Calculated properties

HSE06 predicts that Al4Se3S [No. 156] has a calculated electronic band gap of 1.89 eV.